(1 0 1) MgHf$_{4}$Zr$_{5}$ surface [P4/mmm], 9.3 Å film | r2SCAN | work function Φ 3.39 eV
Mg5VRh6 [Cmmm] | rev-vdW-DF2 (remark: doubtful: it includes the strain energy of another functional's geometry) | formation enthalpy -0.49 eV/atom
TiVO$_{4}$ [Pmc2$_{1}$] | HSE06 | calculated bandgap 2.14 eV
Mo3N2 [R-3m], (10-11) surface, 7.3 Å film | HSE12s (remark: doubtful: it includes the strain energy of another functional's geometry) | surface energy σ 2.93 J m⁻²
ZrTiSnS$_{6}$ [P1] | r²SCAN+D3(BJ) | electron effective mass m* 0.73 m0
V$_{6}$CuP [P3] | HSE06 (remark: doubtful: it includes the strain energy of another functional's geometry) | formation enthalpy -0.33 eV/atom
(1 0 0) Ti$_{4}$Co surface [I4/m], 10.5 Å film | HISS | DOS within ~0.2 eV of E$_{F}$ 0.631 states/eV per atom
SrCa$_{2}$WN$_{4}$ [Pmn2$_{1}$], barium substitutional on strontium (Ba$_\text{Sr}$), 1 in 4 | PBEsol | substitution energy E$_{sub}$ 0.28 eV
Li3CuCl4 [R3m], (11-20) surface, 7.6 Å film | r²SCAN+D3(BJ) | calculated lowest direct band-gap energy E$_{dir}$ 3.096 eV
MgLi$_{3}$ [Pm$\bar{3}$m], mercury substitutional on lithium (Hg$_\text{Li}$), 1 in 24 | SOGGA | DOS within ~0.4 eV of E$_{F}$ 0.415 states/eV per atom
α-SrGeP$_{2}$O$_{8}$, neutral vacant phosphorus site (Va$_\text{P}$), 48-atom cell, from the pure elements | r2SCAN | ΔE$_{f}$ 12.73 eV
MoIr$_{4}$Rh$_{2}$Ga [P4/mmm] | vdW-DF-cx (remark: doubtful: it includes the strain energy of another functional's geometry) | formation enthalpy -0.31 eV/atom